Calculated properties

At the B2GP-PLYP-D3(BJ)//ωB97X-D3(BJ) level, the gas-phase dissociative ionization e⁻ + AlCl2(NEtMe) → AlCl2 + NEtMe⁺ (rearranged) + 2 e⁻ (remark: not checked against measurements) shows a thermochemical threshold energy at 0 K of 9.16 eV. According to rev-vdW-DF2, CpH adsorbed on Rh(111) precovered with 7.9 CO per nm² (1.01 nm² cell) has a shortest bond from adsorbate C to surface Rh of 2.14 Å and a longest C-C bond length within the adsorbate of 1.51 Å. According to DFT-HSE06, defect-free O site near the all-amorphous interface of Al2O3 on InGaZn4O7 (3.7 Å into the amorphous InGaZn4O7 from interface 1, total charge +1, reaction: O-H → H on another O, sought towards the channel's middle) (remark: one path at one site in one model; not checked against measurements) has a reverse barrier of 0.16 eV. At the DFT-r2SCAN level, monoclinic (P21/c) HfO2 with Ca on 3.12% of the cation sites and compensating vacancies on 1.56% of the O sites (clamped to the polar phase's (001) plane at -2% biaxial strain, in its own lowest orientation, one quasi-random Hf31CaO63 cell) (remark: not checked against measurements) shows a shortest edge of the pseudocubic cell of 4.933 Å, a middle edge of the pseudocubic cell of 5.146 Å and a longest edge of the pseudocubic cell of 5.373 Å. According to RPBE, Ir (fcc) Σ=3 asymmetric tilt boundary, GB planes (11 11 -1)/(115), rotation axis [1-10] (remark: the same calculation in r2SCAN missed its lab check) has a grain boundary energy of 1.070 J/m². According to PBE0-D4//rev-vdW-DF2, solid In(C4H10NO)(Me)2 (C4H10NO has SMILES CNCCC[O-]) (molecular crystal, space group P21, 2 formula units per primitive cell, hypothetical packing copied from the Ga analogue) (remark: the same calculation in rev-vdW-DF2 missed its lab check on differences between like compounds; the real compound may be bridged, and far less volatile) has a static sublimation energy (no vibrations) of 117.9 kJ/mol, a sublimation enthalpy at 298 K of 111.6 kJ/mol and a D4 dispersion part of the static sublimation energy of 76.9 kJ/mol. According to DFT-PBEsol, the band of the antisymmetric Zr-F stretch of F bonded to three Zr (mixed with the Zr-F stretch of F bonded to two Zr; 3 modes per cell) on fluorinated monoclinic ZrO2(-111), with 18.0 F per nm² (1.3 nm² cell) (remark: not checked against measurements; rough, from few k-points) has an infrared intensity (per cell, summed over both in-plane directions) of 83 km/mol. According to HSE06 ΔSCF on r2SCAN+rVV10 geometries, a C atom (in C4H10Ga; bonded to 3 H and C; one of 2 alike) of the adsorbed product of the step O-H* + GaEt3 → O-GaEt2* + C2H6 on OH-terminated α-cristobalite SiO2(101) bearing 4.9 single Si–OH groups per square nanometer (surface coverage 0.61 nm⁻²) (remark: its lab check passed, but had no case like this; the product may have lower forms) has a core-level C 1s binding energy (from the vacuum level of the adsorbate-free surface, calibrated to one measured line) of 289.86 eV. At the PBEsol ΔSCF on r2SCAN+rVV10 geometries level, a Ru atom (in C10H9Ru; bonded to 8 C, and to 2 Al and 2 Ru of the surface) of reacted RuCp2 (split into C10H9Ru (on Al and Ru) and H (on Ru)) on bare, unpassivated (110) RuAl (surface coverage 1.00 nm⁻²) (remark: not checked against measurements; other products may be lower; less sure for a transition metal in a compound) shows a core-level Ru 3d5/2 binding-energy shift (relative to Ru bonded to 10 C in gaseous RuCp2, after adding the adsorbate-free surface's work function) of -0.92 eV. According to DFT-r2SCAN, P on O's site in monoclinic HfO2 (P21/c) (on the O site with 4 Hf neighbours at a mean 2.20 Å, net spin 0 μB at charge +3 and 1 μB at charge +2, in a metastable form at charge +2) (remark: it has rearranged away from the named sites; one charge is never the lowest (negative U); the host also self-traps holes; such barriers missed their lab check, and real ones can be far lower) has a classical capture barrier from the configuration-coordinate curves (hole capture at charge +2) of 1.67 eV. According to PBEsol on r2SCAN geometries, an extra Na atom in amorphous Ga2O3 (charge +1, Fermi level at mid-gap, mean over cells' lowest sites) (remark: not checked against measurements; a learned potential made the glass) has a solution energy (against bulk Na) of -2.98 eV and a solution energy (against a free Na atom) of -4.13 eV. According to r2SCAN on HSE06 geometries, N_C-F_C in 4H-carborundum (4H polytype, charge -1, spin 1/2, on the hexagonal site of C and the quasi-cubic site of C, about C1 symmetry, nucleus: Si with 3 C at 1.88 to 1.96 Å and 1 F at 2.01 Å, with the most spin) (remark: the isotropic part lacks core polarization) has an isotropic ²⁹Si hyperfine coupling a of -358 MHz and an axial ²⁹Si hyperfine coupling b (A∥ = a + 2b) of -28.4 MHz. At the ωB97X-D3(BJ) level, the pre-reactive complex in the gas-phase reaction of Mo(CO)5 with SiH3NHSiH3 to give MoH(N(SiH3)2)(CO)5 (singlet; second reactant: a molecular model of an imide bridge; surface modeled: silicon nitride) shows a H-N distance (bond that the reaction breaks) of 1.02 Å, a H-N Mayer bond order (bond that the reaction breaks) of 0.88, a Mo-H distance (bond that the reaction forms) of 2.79 Å, a Mo-H Mayer bond order (bond that the reaction forms) of 0.04, a Mo-N distance (bond that the reaction forms) of 2.38 Å and a Mo-N Mayer bond order (bond that the reaction forms) of 0.28. According to rev-vdW-DF2, the sublimation 1/2 In2(C7H10F6NO2)2(Me)4(s) → InC9F6H16NO2(g) (C7H10F6NO2 has SMILES COCCNCC([O-])(C(F)(F)F)C(F)(F)F) (molecular crystal, sp. gr. P21/c, Z(primitive) = 2) (remark: this method missed its lab check on differences between like compounds) has a change in zero-point energy on sublimation of -6.1 kJ/mol. According to PBEsol ΔSCF on r2SCAN+rVV10 geometries, a Cl atom (in ClF, which has no bond to the surface; bonded to F) of reacted ClF3 (split into ClF (with no bond to the surface) and 2 × F (on Si)) on H-terminated Si(111) (one H per top-layer Si atom) (surface coverage 0.87 nm⁻²) (remark: not checked against measurements; other products may be lower; less sure, as electrons probably drifted into a level that the hole pulls down; a charge-transfer final state, so the main line may lie higher) has a core-level Cl 2p3/2 binding-energy shift (relative to Cl bonded to 3 F in gaseous ClF3) of -8.35 eV. According to ωB97X-D3(BJ), gaseous NiI2⁻ (doublet, anion of: nickel diiodide) has a harmonic wavenumber (mode 1 of 4 in ascending order) of 72 cm-1, a harmonic wavenumber (mode 2 of 4 in ascending order) of 77 cm-1, a harmonic wavenumber (mode 3 of 4 in ascending order) of 139 cm-1 and a harmonic wavenumber (mode 4 of 4 in ascending order) of 301 cm-1.